fluorinated monoclinic HfO2(-111), with 18.3 F per nm², reaction Hf(OH)2* + 2 F* → Hf vacancy + HfF2(OH)2(g) at a top Hf atom (originally bonded to 6 F; already out on the surface, 6.3 Å from its lattice site), in a rebuilt form of the surface, 1.31 nm² cell by ωB97M-V//r2SCAN+rVV10 (remark: not checked against measurements; the surface has many rebuilt forms, and lower ones may exist; the surface is metastable, as it has a lower form) -> desorption energy of the volatile etch product 3.07 eV